Simulation summary

| Formula | Space group | Functional | Remark | Result |
|---|---|---|---|---|
| BeCdSn₂SbAs₃ | Cm | MACE-MPA-0 (machine-learned potential) | - | volume 27.1 Å³/atom |
| LiZn2AlO4 | I-42m | PET-MAD-S 1.6 (machine-learned potential) | - | volume 10.9 Å³/atom |
| Ta₂NbV₃AsP₅ | Cm | DFT-LDA | doubtful: it includes the strain energy of another functional's geometry | energy of mixing from Ta2Nb4AsP5 and Ta2V4AsP5 in the Cm structure 3.321 meV/atom |
| Ti5MoN6 | P-62m | BEEF-vdW | - | formation energy -1.23 eV/atom |